With rev-vdW-DF2, we obtain for adsorbed NH2 on the rhodium (111) surface already bearing 1.9 methylcyclopentadienyl groups per square nanometer (1.57 nm² surface supercell) a nearest surface Rh distance from adsorbate N of 2.07 Å and an intra-adsorbate N–H bond length of 1.02 Å.